{"compound": "IrSi", "space_group": "#62", "system": "isolated [001] wire in vacuum, 0.59 nm in diameter,, periodic Ir6Si6 cell of 12 atoms, current parallel to the wire, at 300 K", "method": "RPBE on rescaled r2SCAN geometries", "remark": "not checked against measurements; partly reconstructed from the ideal cut; its moments gain little, and may vanish with more k-points", "G_ball [G₀]": 2.35, "Sharvin conductance per unit cross section G_Sh/A [×10¹⁵ S/m²]": 0.658, "Sharvin conductance per unit area relative to the bulk value": 2.03, "CRTA conductivity divided by the bulk value at identical τ": 3.12, "majority-spin fraction of the ballistic conductance [%]": 57}
{"compound": "RhAl", "space_group": "#221", "system": "isolated [110] wire in vacuum, 0.8 nm in diameter,, periodic Al8Rh8 cell of 16 atoms, current parallel to the wire, at 300 K", "method": "PBEsol on rescaled r2SCAN geometries", "remark": "not checked against measurements; very sensitive to the Fermi level", "G_ball [G₀]": 3.39, "Sharvin conductance per unit cross section G_Sh/A [×10¹⁵ S/m²]": 0.526, "Sharvin conductance per unit area relative to the bulk value": 1.24, "CRTA conductivity divided by the bulk value at identical τ": 0.936}
{"compound": "Au", "space_group": "#225", "system": "isolated [110] wire in vacuum, 1.52 nm in diameter,, periodic cell of 30 atoms, current parallel to the wire, at 300 K", "method": "RPBE on rescaled r2SCAN geometries", "remark": "not checked against measurements", "G_ball [G₀]": 21.5, "Sharvin conductance per unit cross section G_Sh/A [×10¹⁵ S/m²]": 0.893, "Sharvin conductance per unit area relative to the bulk value": 1.02, "CRTA conductivity divided by the bulk value at identical τ": 0.920}
{"compound": "Al", "space_group": "Fm-3m", "system": "free-standing 2.11 nm diameter [100] nanowire, 88 atoms per repeat, 300 K, current along the wire", "method": "r2SCAN", "remark": "not checked against measurements; the k-mesh may miscount a channel", "ballistic conductance at -0.2 eV relative to the Fermi level [G₀]": 49.6, "ballistic conductance at -0.1 eV relative to the Fermi level [G₀]": 48.7, "ballistic conductance at +0.1 eV relative to the Fermi level [G₀]": 45.3, "ballistic conductance at +0.2 eV relative to the Fermi level [G₀]": 44.1}
{"compound": "NbP", "space_group": "#109", "system": "isolated [100] wire in vacuum, 0.61 nm in diameter,, periodic Nb3P3 cell of 6 atoms, current parallel to the wire, at 300 K", "method": "PBEsol on rescaled r2SCAN geometries", "remark": "not checked against measurements", "ballistic conductance at -0.2 eV relative to the Fermi level [G₀]": 5.00, "ballistic conductance at -0.1 eV relative to the Fermi level [G₀]": 4.93, "ballistic conductance at +0.1 eV relative to the Fermi level [G₀]": 4.99, "ballistic conductance at +0.2 eV relative to the Fermi level [G₀]": 4.78}
{"compound": "RuAl", "space_group": "#221", "system": "isolated [111] wire in vacuum, 0.81 nm in diameter,, periodic Al10Ru10 cell of 20 atoms, current parallel to the wire, at 300 K", "method": "RPBE on rescaled r2SCAN geometries", "remark": "not checked against measurements; functionals differ widely on its moments", "ballistic conductance at -0.2 eV relative to the Fermi level [G₀]": 2.51, "ballistic conductance at -0.1 eV relative to the Fermi level [G₀]": 2.56, "ballistic conductance at +0.1 eV relative to the Fermi level [G₀]": 3.49, "ballistic conductance at +0.2 eV relative to the Fermi level [G₀]": 2.45}
{"compound": "NiSi", "space_group": "Pnma", "system": "free-standing 1.26 nm diameter [001] nanowire, 58 atoms per repeat, as Ni29Si29, 300 K, current along the wire", "method": "RPBE on rescaled r2SCAN geometries", "remark": "not checked against measurements; partly reconstructed from the ideal cut", "G_ball [G₀]": 5.33, "Sharvin conductance per unit cross section G_Sh/A [×10¹⁵ S/m²]": 0.323, "Sharvin conductance per unit area relative to the bulk value": 0.660, "CRTA conductivity divided by the bulk value at identical τ": 0.231}
{"compound": "PtAl", "space_group": "P213", "system": "free-standing 0.95 nm diameter [100] nanowire, 24 atoms per repeat, as Al12Pt12, 300 K, current along the wire", "method": "PBEsol + non-self-consistent spin-orbit coupling on rescaled r2SCAN geometries", "remark": "not checked against measurements; very sensitive to the Fermi level", "G_ball [G₀]": 2.64, "Sharvin conductance per unit cross section G_Sh/A [×10¹⁵ S/m²]": 0.287, "Sharvin conductance per unit area relative to the bulk value": 1.45, "CRTA conductivity divided by the bulk value at identical τ": 0.734}
{"compound": "CoAl", "space_group": "#221", "system": "isolated [111] wire in vacuum, 0.84 nm in diameter,, periodic Al12Co12 cell of 24 atoms, current parallel to the wire, at 300 K", "method": "PBEsol", "remark": "not checked against measurements", "ballistic conductance at -0.2 eV relative to the Fermi level [G₀]": 5.06, "ballistic conductance at -0.1 eV relative to the Fermi level [G₀]": 7.00, "ballistic conductance at +0.1 eV relative to the Fermi level [G₀]": 4.95, "ballistic conductance at +0.2 eV relative to the Fermi level [G₀]": 5.13}
{"compound": "Mo2N", "space_group": "#141", "system": "isolated [100] wire in vacuum, 0.8 nm in diameter,, periodic Mo12N6 cell of 18 atoms, current parallel to the wire, at 300 K", "method": "r2SCAN", "remark": "not checked against measurements; partly reconstructed from the ideal cut", "ballistic conductance at -0.2 eV relative to the Fermi level [G₀]": 6.64, "ballistic conductance at -0.1 eV relative to the Fermi level [G₀]": 5.89, "ballistic conductance at +0.1 eV relative to the Fermi level [G₀]": 3.76, "ballistic conductance at +0.2 eV relative to the Fermi level [G₀]": 4.90}
{"compound": "Ir", "space_group": "#225", "system": "isolated [110] wire in vacuum, 0.82 nm in diameter,, periodic cell of 10 atoms, current parallel to the wire, at 300 K", "method": "RPBE on rescaled r2SCAN geometries", "remark": "not checked against measurements; functionals differ widely on its moments", "ballistic conductance at -0.2 eV relative to the Fermi level [G₀]": 11.9, "ballistic conductance at -0.1 eV relative to the Fermi level [G₀]": 12.5, "ballistic conductance at +0.1 eV relative to the Fermi level [G₀]": 11.3, "ballistic conductance at +0.2 eV relative to the Fermi level [G₀]": 10.6}
{"compound": "PtSi", "space_group": "#62", "system": "isolated [010] wire in vacuum, 1.03 nm in diameter,, periodic Pt10Si10 cell of 20 atoms, current parallel to the wire, at 300 K", "method": "PBEsol on rescaled r2SCAN geometries", "remark": "not checked against measurements", "G_ball [G₀]": 6.24, "Sharvin conductance per unit cross section G_Sh/A [×10¹⁵ S/m²]": 0.584, "Sharvin conductance per unit area relative to the bulk value": 1.35, "CRTA conductivity divided by the bulk value at identical τ": 0.862}
{"compound": "TaP", "space_group": "I41md", "system": "free-standing 0.41 nm diameter [110] nanowire, 4 atoms per repeat, as Ta2P2, 300 K, current along the wire", "method": "RPBE on rescaled r2SCAN geometries", "remark": "not checked against measurements", "G_ball [G₀]": 2.00, "Sharvin conductance per unit cross section G_Sh/A [×10¹⁵ S/m²]": 1.14, "Sharvin conductance per unit area relative to the bulk value": 21.3, "CRTA conductivity divided by the bulk value at identical τ": 30.5, "proportion of the ballistic conductance G_bal in the spin channel with the higher transmission [%]": 50}
{"compound": "Pt", "space_group": "#225", "system": "isolated [111] wire in vacuum, 0.93 nm in diameter,, periodic cell of 31 atoms, current parallel to the wire, at 300 K", "method": "PBEsol", "remark": "not checked against measurements; very sensitive to the Fermi level", "ballistic conductance at -0.2 eV relative to the Fermi level [G₀]": 1.66, "ballistic conductance at -0.1 eV relative to the Fermi level [G₀]": 4.09, "ballistic conductance at +0.1 eV relative to the Fermi level [G₀]": 9.39, "ballistic conductance at +0.2 eV relative to the Fermi level [G₀]": 6.73}
{"compound": "CoSi2", "space_group": "Fm-3m", "system": "free-standing 0.42 nm diameter [100] nanowire, 6 atoms per repeat, as Co2Si4, 300 K, current along the wire", "method": "PBEsol on rescaled r2SCAN geometries", "remark": "not checked against measurements", "G_ball [G₀]": 1.99, "Sharvin conductance per unit cross section G_Sh/A [×10¹⁵ S/m²]": 1.09, "Sharvin conductance per unit area relative to the bulk value": 1.36, "CRTA conductivity divided by the bulk value at identical τ": 0.979, "majority-spin fraction of the ballistic conductance [%]": 75}
{"compound": "WSi2", "space_group": "#139", "system": "isolated [100] wire in vacuum, 1.06 nm in diameter,, periodic W7Si14 cell of 21 atoms, current parallel to the wire, at 300 K", "method": "r2SCAN", "remark": "not checked against measurements; magnetic here, unlike the bulk, perhaps spuriously; functionals differ widely on its moments; its moments gain little, and may vanish with more k-points", "G_ball [G₀]": 4.88, "Sharvin conductance per unit cross section G_Sh/A [×10¹⁵ S/m²]": 0.431, "Sharvin conductance per unit area relative to the bulk value": 3.35, "CRTA conductivity divided by the bulk value at identical τ": 1.41, "majority-spin fraction of the ballistic conductance [%]": 46}
{"compound": "MoP", "space_group": "#187", "system": "isolated [2-1-10] wire in vacuum, 0.58 nm in diameter,, periodic Mo3P3 cell of 6 atoms, current parallel to the wire, at 300 K", "method": "r2SCAN", "remark": "not checked against measurements; magnetic here, unlike the bulk, perhaps spuriously; functionals differ widely on its moments; its moments gain little, and may vanish with more k-points; another spin state competes", "G_ball [G₀]": 3.11, "Sharvin conductance per unit cross section G_Sh/A [×10¹⁵ S/m²]": 0.902, "Sharvin conductance per unit area relative to the bulk value": 1.51, "CRTA conductivity divided by the bulk value at identical τ": 1.17, "majority-spin fraction of the ballistic conductance [%]": 53}
{"compound": "TiSi", "space_group": "#62", "system": "isolated [001] wire in vacuum, 0.55 nm in diameter,, periodic Ti4Si4 cell of 8 atoms, current parallel to the wire, at 300 K", "method": "r2SCAN", "remark": "not checked against measurements; magnetic here, unlike the bulk, perhaps spuriously; very sensitive to the Fermi level", "ballistic conductance at -0.2 eV relative to the Fermi level [G₀]": 0.503, "ballistic conductance at -0.1 eV relative to the Fermi level [G₀]": 0.617, "ballistic conductance at +0.1 eV relative to the Fermi level [G₀]": 1.29, "ballistic conductance at +0.2 eV relative to the Fermi level [G₀]": 1.80}
{"compound": "Os", "space_group": "P63/mmc", "system": "free-standing 0.73 nm diameter [0001] nanowire, 13 atoms per repeat, 300 K, current along the wire", "method": "PBEsol + non-self-consistent spin-orbit coupling on rescaled r2SCAN geometries", "remark": "not checked against measurements; functionals differ widely on its moments", "G_ball [G₀]": 6.45, "Sharvin conductance per unit cross section G_Sh/A [×10¹⁵ S/m²]": 1.19, "Sharvin conductance per unit area relative to the bulk value": 0.854, "CRTA conductivity divided by the bulk value at identical τ": 0.248}
{"compound": "CuAl2", "space_group": "I4/mcm", "system": "free-standing 0.62 nm diameter [110] nanowire, 18 atoms per repeat, as Al12Cu6, 300 K, current along the wire", "method": "PBEsol on rescaled r2SCAN geometries", "remark": "not checked against measurements; run without spin, though it may be magnetic", "ballistic conductance at -0.2 eV relative to the Fermi level [G₀]": 3.27, "ballistic conductance at -0.1 eV relative to the Fermi level [G₀]": 4.04, "ballistic conductance at +0.1 eV relative to the Fermi level [G₀]": 5.97, "ballistic conductance at +0.2 eV relative to the Fermi level [G₀]": 5.98}
{"compound": "VSi2", "space_group": "#180", "system": "isolated [0001] wire in vacuum, 0.48 nm in diameter,, periodic V3Si6 cell of 9 atoms, current parallel to the wire, at 300 K", "method": "RPBE on rescaled r2SCAN geometries", "remark": "not checked against measurements; partly reconstructed from the ideal cut; functionals differ widely on its moments", "ballistic conductance at -0.2 eV relative to the Fermi level [G₀]": 1.08, "ballistic conductance at -0.1 eV relative to the Fermi level [G₀]": 1.00, "ballistic conductance at +0.1 eV relative to the Fermi level [G₀]": 1.15, "ballistic conductance at +0.2 eV relative to the Fermi level [G₀]": 2.21}
{"compound": "WC", "space_group": "#187", "system": "isolated [2-1-10] wire in vacuum, 0.43 nm in diameter,, periodic W2C2 cell of 4 atoms, current parallel to the wire, at 300 K", "method": "PBEsol + non-self-consistent spin-orbit coupling on rescaled r2SCAN geometries", "remark": "not checked against measurements; partly reconstructed from the ideal cut", "G_ball [G₀]": 2.98, "Sharvin conductance per unit cross section G_Sh/A [×10¹⁵ S/m²]": 1.63, "Sharvin conductance per unit area relative to the bulk value": 5.45, "CRTA conductivity divided by the bulk value at identical τ": 7.00}
{"compound": "MoSi2", "space_group": "#139", "system": "isolated [110] wire in vacuum, 0.95 nm in diameter,, periodic Mo8Si16 cell of 24 atoms, current parallel to the wire, at 300 K", "method": "PBEsol on rescaled r2SCAN geometries", "remark": "not checked against measurements; partly reconstructed from the ideal cut; functionals differ widely on its moments; the k-mesh may miscount a channel", "ballistic conductance at -0.2 eV relative to the Fermi level [G₀]": 2.55, "ballistic conductance at -0.1 eV relative to the Fermi level [G₀]": 2.79, "ballistic conductance at +0.1 eV relative to the Fermi level [G₀]": 4.06, "ballistic conductance at +0.2 eV relative to the Fermi level [G₀]": 3.54}
{"compound": "RhSi", "space_group": "#198", "system": "isolated [111] wire in vacuum, 0.75 nm in diameter,, periodic Rh14Si14 cell of 28 atoms, current parallel to the wire, at 300 K", "method": "RPBE on rescaled r2SCAN geometries", "remark": "not checked against measurements; partly reconstructed from the ideal cut", "ballistic conductance at -0.2 eV relative to the Fermi level [G₀]": 1.46, "ballistic conductance at -0.1 eV relative to the Fermi level [G₀]": 0.903, "ballistic conductance at +0.1 eV relative to the Fermi level [G₀]": 0.657, "ballistic conductance at +0.2 eV relative to the Fermi level [G₀]": 0.259}
{"compound": "Al3Sc", "space_group": "#221", "system": "isolated [111] wire in vacuum, 0.61 nm in diameter,, periodic Al9Sc3 cell of 12 atoms, current parallel to the wire, at 300 K", "method": "PBEsol on rescaled r2SCAN geometries", "remark": "not checked against measurements; functionals differ widely on its moments", "G_ball [G₀]": 2.08, "Sharvin conductance per unit cross section G_Sh/A [×10¹⁵ S/m²]": 0.560, "Sharvin conductance per unit area relative to the bulk value": 1.02, "CRTA conductivity divided by the bulk value at identical τ": 0.490, "majority-spin fraction of the ballistic conductance [%]": 26}
{"compound": "IrAl", "space_group": "#221", "system": "isolated [111] wire in vacuum, 1.56 nm in diameter,, periodic Al37Ir37 cell of 74 atoms, current parallel to the wire, at 300 K", "method": "RPBE on rescaled r2SCAN geometries", "remark": "not checked against measurements; the k-mesh may miscount a channel", "G_ball [G₀]": 9.92, "Sharvin conductance per unit cross section G_Sh/A [×10¹⁵ S/m²]": 0.392, "Sharvin conductance per unit area relative to the bulk value": 1.20, "CRTA conductivity divided by the bulk value at identical τ": 0.471}
{"compound": "Mo", "space_group": "#229", "system": "isolated [100] wire in vacuum, 0.62 nm in diameter,, periodic cell of 6 atoms, current parallel to the wire, at 300 K", "method": "r2SCAN", "remark": "not checked against measurements; very sensitive to the Fermi level", "ballistic conductance at -0.2 eV relative to the Fermi level [G₀]": 6.75, "ballistic conductance at -0.1 eV relative to the Fermi level [G₀]": 6.52, "ballistic conductance at +0.1 eV relative to the Fermi level [G₀]": 2.14, "ballistic conductance at +0.2 eV relative to the Fermi level [G₀]": 2.82}
{"compound": "Cu", "space_group": "#225", "system": "isolated [110] wire in vacuum, 1.99 nm in diameter,, periodic cell of 69 atoms, current parallel to the wire, at 300 K", "method": "r2SCAN", "remark": "not checked against measurements; the k-mesh may miscount a channel", "ballistic conductance at -0.2 eV relative to the Fermi level [G₀]": 45.0, "ballistic conductance at -0.1 eV relative to the Fermi level [G₀]": 45.4, "ballistic conductance at +0.1 eV relative to the Fermi level [G₀]": 46.4, "ballistic conductance at +0.2 eV relative to the Fermi level [G₀]": 46.6}
{"compound": "NbSi2", "space_group": "P6222", "system": "free-standing 0.65 nm diameter [0001] nanowire, 15 atoms per repeat, as Nb5Si10, 300 K, current along the wire", "method": "PBEsol + non-self-consistent spin-orbit coupling on rescaled r2SCAN geometries", "remark": "not checked against measurements; partly reconstructed from the ideal cut", "G_ball [G₀]": 2.59, "Sharvin conductance per unit cross section G_Sh/A [×10¹⁵ S/m²]": 0.607, "Sharvin conductance per unit area relative to the bulk value": 1.73, "CRTA conductivity divided by the bulk value at identical τ": 1.30}
{"compound": "Ta", "space_group": "Im-3m", "system": "free-standing 0.63 nm diameter [110] nanowire, 8 atoms per repeat, 300 K, current along the wire", "method": "PBEsol + non-self-consistent spin-orbit coupling on rescaled r2SCAN geometries", "remark": "not checked against measurements; functionals differ widely on its moments; its moments gain little, and may vanish with more k-points", "G_ball [G₀]": 4.13, "Sharvin conductance per unit cross section G_Sh/A [×10¹⁵ S/m²]": 1.05, "Sharvin conductance per unit area relative to the bulk value": 0.582, "CRTA conductivity divided by the bulk value at identical τ": 0.372}
{"compound": "Ag", "space_group": "#225", "system": "isolated [111] wire in vacuum, 0.56 nm in diameter,, periodic cell of 10 atoms, current parallel to the wire, at 300 K", "method": "PBEsol on rescaled r2SCAN geometries", "remark": "not checked against measurements; partly reconstructed from the ideal cut", "ballistic conductance at -0.2 eV relative to the Fermi level [G₀]": 3.00, "ballistic conductance at -0.1 eV relative to the Fermi level [G₀]": 3.00, "ballistic conductance at +0.1 eV relative to the Fermi level [G₀]": 3.00, "ballistic conductance at +0.2 eV relative to the Fermi level [G₀]": 2.90}
{"compound": "NiSi2", "space_group": "Fm-3m", "system": "free-standing 1.02 nm diameter [110] nanowire, 24 atoms per repeat, as Ni8Si16, 300 K, current along the wire", "method": "PBEsol on rescaled r2SCAN geometries", "remark": "not checked against measurements", "G_ball [G₀]": 6.11, "Sharvin conductance per unit cross section G_Sh/A [×10¹⁵ S/m²]": 0.576, "Sharvin conductance per unit area relative to the bulk value": 0.987, "CRTA conductivity divided by the bulk value at identical τ": 1.00}